{"formula": "Ca2ZnN2(001)/KBr(100) interface", "xc": "r2SCAN+rVV10", "separation work [J/m²]": 0.302, "shortest nearest-neighbour distance across the interface [Å]": 3.02, "interface dipole potential step ΔV [eV]": 0.223}
{"formula": "Pm-3m YB6(111) on Fddd Ag2SO4(001)", "xc": "r2SCAN+rVV10", "remark": "this method failed a lab check: work of separation", "separation work [J/m²]": 1.54}
{"formula": "YCuO2(11-22)/CaNb2O4(100) interface, lattice match 2", "xc": "r2SCAN+rVV10", "separation work [J/m²]": 1.83, "shortest nearest-neighbour distance across the interface [Å]": 2.09, "interface dipole potential step ΔV [eV]": -0.0860}
{"formula": "CoAl(100)/YNiSb(100) interface", "xc": "r2SCAN+rVV10", "remark": "this method failed a lab check: work of separation", "separation work [J/m²]": 3.54}
{"formula": "P63/mmc Ru(0001) on R-3m Ti5Al2C3(0001)", "xc": "r2SCAN+rVV10", "separation work [J/m²]": 5.47, "shortest nearest-neighbour distance across the interface [Å]": 2.52, "Φ(Ru) − Φ(Ti5Al2C3) [eV]": 0.380}
{"formula": "Pnma Ca2Ge(100) on F-43m AlSb(111)B, fit 2", "xc": "r2SCAN+rVV10", "separation work [J/m²]": 1.45, "shortest nearest-neighbour distance across the interface [Å]": 2.38, "interface dipole potential step ΔV [eV]": -1.61}
{"formula": "2L-Sr2CuO2I2", "xc": "r2SCAN+rVV10", "interfacial work of separation [J/m²]": 0.254, "interfacial shear stiffness [GPa/nm]": 15.5, "gap between the layers' outermost nuclei [Å]": 3.17}
{"formula": "IrO2(100)/TiO2(101) [I41/amd] interface", "xc": "r2SCAN+rVV10", "remark": "this method failed a lab check: work of separation", "separation work [J/m²]": 1.11}
{"formula": "CaS(100)/Pr2O2S(0001) interface, lattice match 2", "xc": "r2SCAN+rVV10", "separation work [J/m²]": 0.671, "shortest nearest-neighbour distance across the interface [Å]": 2.39, "interface dipole potential step ΔV [eV]": 0.0554}
{"formula": "Sn(100)/Y5Ge3(10-10) interface, lattice match 2", "xc": "r2SCAN+rVV10", "separation work [J/m²]": 2.16, "shortest nearest-neighbour distance across the interface [Å]": 3.12, "Φ(Sn) − Φ(Y5Ge3) [eV]": 1.12}
{"formula": "Ag(111) on GeO2(0001) (quartz structure)", "xc": "r2SCAN+rVV10", "remark": "this method failed a lab check: a work of adhesion's change between two substrates", "ideal work of separation (W_sep) [J/m²]": 0.400, "work of adhesion (capped at twice the metal surface energy) [J/m²]": 0.396, "θc [degrees]": 133}
{"formula": "MoO3(100)/cubic CdS(100) interface", "xc": "r2SCAN+rVV10", "separation work [J/m²]": 0.285, "shortest nearest-neighbour distance across the interface [Å]": 2.49, "interface dipole potential step ΔV [eV]": 1.36}
{"formula": "P6/mmm HfB2(0001) on I4/mmm NbGa3(001), fit 2", "xc": "r2SCAN+rVV10", "separation work [J/m²]": 4.48, "shortest nearest-neighbour distance across the interface [Å]": 2.75, "Φ(HfB2) − Φ(NbGa3) [eV]": 0.166}
{"formula": "Nb2AlC(0001)/Cu(111) interface, lattice match 2", "xc": "r2SCAN+rVV10", "separation work [J/m²]": 4.28, "shortest nearest-neighbour distance across the interface [Å]": 2.54, "Φ(Nb2AlC) − Φ(Cu) [eV]": -0.148}
{"formula": "InS(100)/Si(110) interface, lattice match 3", "xc": "r2SCAN+rVV10", "separation work [J/m²]": 1.11, "shortest nearest-neighbour distance across the interface [Å]": 2.14, "interface dipole potential step ΔV [eV]": 0.449}
{"formula": "monoclinic HfO2(11-1)/CdZnTe2(100) [zincblende (110)] interface", "xc": "r2SCAN+rVV10", "separation work [J/m²]": 0.409, "shortest nearest-neighbour distance across the interface [Å]": 1.95, "interface dipole potential step ΔV [eV]": 0.0436}
{"formula": "Cr(100)/rhombohedral InSe(0001) interface", "xc": "r2SCAN+rVV10", "remark": "this method failed a lab check: work of separation", "separation work [J/m²]": 1.36}
{"formula": "TiIr3(110)/Cu(111) interface, lattice match 4", "xc": "r2SCAN+rVV10", "separation work [J/m²]": 3.80, "shortest nearest-neighbour distance across the interface [Å]": 2.39, "Φ(TiIr3) − Φ(Cu) [eV]": -0.0989}
{"formula": "Li(110)/Y3Ge5(010) interface, lattice match 3", "xc": "r2SCAN+rVV10", "separation work [J/m²]": 1.59, "shortest nearest-neighbour distance across the interface [Å]": 2.55, "Φ(Li) − Φ(Y3Ge5) [eV]": -0.798}
{"formula": "Imma Zn2SnO4(001) [spinel (100)] on I-42d MgGeAs2(001)", "xc": "r2SCAN+rVV10", "separation work [J/m²]": 1.55, "shortest nearest-neighbour distance across the interface [Å]": 1.92, "interface dipole potential step ΔV [eV]": -1.60}
{"formula": "I4/mmm In(101) on Cmcm LaRh(010)", "xc": "r2SCAN+rVV10", "separation work [J/m²]": 1.86, "shortest nearest-neighbour distance across the interface [Å]": 2.70, "Φ(In) − Φ(LaRh) [eV]": 1.14}
{"formula": "MnO2(101)/RuP2(010) interface, lattice match 2", "xc": "r2SCAN+rVV10", "separation work [J/m²]": 2.32, "shortest nearest-neighbour distance across the interface [Å]": 1.54, "interface dipole potential step ΔV [eV]": 1.47}
{"formula": "Mo3B2(201)/cubic HfO2(110) interface", "xc": "r2SCAN+rVV10", "remark": "this method failed a lab check: work of separation", "separation work [J/m²]": 2.15}
{"formula": "Ti3InN(100)/Ta2C(01-11) interface", "xc": "r2SCAN+rVV10", "separation work [J/m²]": 4.22, "shortest nearest-neighbour distance across the interface [Å]": 2.14, "Φ(Ti3InN) − Φ(Ta2C) [eV]": -0.907}
{"formula": "V2GaC(0001)/InGaZnO4(11-20) interface", "xc": "r2SCAN+rVV10", "remark": "this method failed a lab check: work of separation", "separation work [J/m²]": 3.31}
{"formula": "monoclinic MoO2(010)/CaHI(001) interface", "xc": "r2SCAN+rVV10", "remark": "this method failed a lab check: work of separation", "separation work [J/m²]": 0.177}
{"formula": "I4/mmm In(101) on Fm-3m Co2MnAl(100)", "xc": "r2SCAN+rVV10", "separation work [J/m²]": 2.72, "shortest nearest-neighbour distance across the interface [Å]": 2.57, "Φ(In) − Φ(Co2MnAl) [eV]": -0.344}
{"formula": "CsAu(110)/GaSb(110) interface", "xc": "r2SCAN+rVV10", "separation work [J/m²]": 0.497, "shortest nearest-neighbour distance across the interface [Å]": 2.59, "interface dipole potential step ΔV [eV]": -2.31}
{"formula": "Sb(0001)/Pt(111) interface", "xc": "r2SCAN+rVV10", "separation work [J/m²]": 2.20, "shortest nearest-neighbour distance across the interface [Å]": 2.52, "Φ(Sb) − Φ(Pt) [eV]": -1.74}
{"formula": "HfSiO4(101)/ScPtSb(110) interface", "xc": "r2SCAN+rVV10", "separation work [J/m²]": 1.35, "shortest nearest-neighbour distance across the interface [Å]": 2.11, "interface dipole potential step ΔV [eV]": -1.36}
{"formula": "Ag2SiO3(011)/CoF2(100) interface, lattice match 2", "xc": "r2SCAN+rVV10", "separation work [J/m²]": 0.916, "shortest nearest-neighbour distance across the interface [Å]": 1.99, "interface dipole potential step ΔV [eV]": -0.536}
{"formula": "In(001)/CoSi(100) interface", "xc": "r2SCAN+rVV10", "separation work [J/m²]": 1.87, "shortest nearest-neighbour distance across the interface [Å]": 2.57, "Φ(In) − Φ(CoSi) [eV]": -0.675}